Formula, Theory, Pt Bader charge [e]
half-Heusler TiPtSn, r2SCAN, -1.91